Computed values

An O atom (bonded to 2 In and 2 Zn; 2.86 Å from the defect) at interstitial H (charge -1; as H on metal; nearest metals In at 1.8 Å, Zn at 2.6 Å, In at 3.1 Å, Zn at 3.1 Å and Zn at 3.1 Å) in amorphous In-Zn mixed oxide with a molar In-to-Zn ratio of 1:1 was studied in r²SCAN (remark: not checked against measurements; a learned potential made the glass; usually not the lowest form at this charge; without the cell's charged background, about 0.2 eV higher per unit of positive charge; with the core hole its sign may differ), where its initial-state oxygen 1s core-electron binding energy minus its mean value in the film without defects equals 0.08 eV and its initial-state O 1s core-level shift (CLS) from the same atom's binding energy in the pristine structure equals 0.01 eV.

Within r²SCAN, an O atom (bonded to 3 Ga; 3.78 Å from the defect) at an O vacancy with one H 2.9 Å away (charge -1; as H on metal; the missing O was bonded to 3 Ga; the metals nearest to the vacant site are Ga at 1.3 Å, Ga at 1.6 Å, Ga at 2.6 Å, Ga at 3.5 Å and Ga at 3.5 Å) in Ga2O3 in the amorphous phase (remark: not checked against measurements; a learned potential made the glass; metals trap two of the electrons; without the cell's charged background, about 0.2 eV higher per unit of positive charge; with the core hole its sign may differ) is found to have an initial-state oxygen 1s core-electron binding energy minus its mean value in the film without defects of -0.16 eV and an initial-state O 1s core-level shift (CLS) from the same atom's binding energy in the pristine structure of -0.26 eV.

An O atom (bonded to 4 Zn; 2.20 Å from the defect) at interstitial H (charge +1; as a hydroxyl; nearest metals Zn at 2.3 Å, Zn at 2.5 Å, Zn at 2.5 Å, Zn at 2.6 Å and Zn at 2.7 Å) in amorphous Ga-Zn mixed oxide with a molar Ga-to-Zn ratio of 1:5 was studied in r²SCAN (remark: not checked against measurements; a learned potential made the glass; without the cell's charged background, about 0.2 eV higher per unit of positive charge; with the core hole its sign may differ), where its initial-state oxygen 1s core-electron binding energy minus its mean value in the film without defects equals 0.18 eV and its initial-state O 1s core-level shift (CLS) from the same atom's binding energy in the pristine structure equals 0.17 eV.

An O atom (bonded to 1 In, 1 Ga and 2 Zn; 3.66 Å from the defect) at interstitial H (charge -1; as H on metal; nearest metals Zn at 1.7 Å, In at 1.9 Å, Zn at 2.2 Å, Zn at 3.3 Å and Zn at 3.3 Å) in a-In–Ga–Zn–O with cation ratio In:Ga:Zn = 5:1:6 was studied in r²SCAN (remark: not checked against measurements; a learned potential made the glass; usually not the lowest form at this charge; without the cell's charged background, about 0.2 eV higher per unit of positive charge; with the core hole its sign may differ), where its initial-state oxygen 1s core-electron binding energy minus its mean value in the film without defects equals 0.21 eV and its initial-state O 1s core-level shift (CLS) from the same atom's binding energy in the pristine structure equals -0.29 eV.